DFT results

| crystal | case | functional | remark | result |
|---|---|---|---|---|
| silicon nitride | recoil event initiated on the silicon sublattice, β-Si3N4 structure, bonded to 4 N, 182-atom cell at 0 K, kicked along [-0.54 0.06 0.49 -1], 34° from pointing at a bonded neighbour, on a line that passes 0.3 Å from the Si atom 3.0 Å ahead, one trajectory after a recoil of 97.2 eV | PBEsol on r2SCAN geometries | not checked against measurements | stored defect energy after relaxation 18.49 eV |
| amorphous In-Ga-Zn oxide (In:Ga:Zn = 3:2:1) | O atom (bonded to 1 In and 2 Ga; 3.92 Å from the defect) at an O vacancy holding two H (charge +2; as one H on metal and a hydroxyl; the missing O was bonded to 1 In, 1 Ga and 1 Zn; nearest metals Zn at 1.9 Å, Ga at 1.9 Å, In at 2.3 Å, Ga at 3.3 Å and In at 3.7 Å) | DFT (r2SCAN) | such values missed their lab check; a learned potential made the glass | ¹⁷O quadrupole coupling C_Q (eQV_zz/h) 4.92 MHz; electric-field-gradient (EFG) asymmetry η 0.21 |
| aqueous cleavage of the Si-O bond of Si(NH2)2(OH)-OSiH3 (a cluster model of silicon oxynitride) by HO2⁻ (keeping its O-O bond) | 3 further explicit waters, etchant at 1 mol/L, associative path | r2SCAN-D4/SMD//B3LYP-D4 | this method missed its lab check | Gibbs free energy of the reactant complex relative to the separated reactants at 25 °C -6.8 kJ mol⁻¹; first transition-state free energy with respect to infinitely separated reactants (silicon–oxygen bond formation and hydrogen transfer, 25 °C) 39.0 kJ mol⁻¹; Gibbs free energy of the first intermediate (adduct) relative to the separated reactants at 25 °C 5.2 kJ mol⁻¹; Gibbs free energy of the second transition state (H transfer) relative to the separated reactants at 25 °C 12.3 kJ mol⁻¹; G(INT2, adduct) − G(separated reactants) at 25 °C -11.7 kJ mol⁻¹; free energy of the Si–O bond-forming transition state TS3 relative to the isolated reactants at 25 °C 28.9 kJ mol⁻¹ |
| amorphous In-Ga-Zn oxide (In:Ga:Zn = 3:1:1) | O atom (bonded to 3 In; to 4 In without the defect; 2.45 Å from the defect) at interstitial H (charge +1; as a hydroxyl; nearest metals In at 2.6 Å, In at 2.6 Å, In at 2.6 Å, Ga at 2.7 Å and In at 2.8 Å) | DFT (r2SCAN) | such values missed their lab check; a learned potential made the glass; includes a lasting rearrangement of the glass | ¹⁷O quadrupole coupling C_Q (eQV_zz/h) 4.16 MHz; electric-field-gradient (EFG) asymmetry η 0.35 |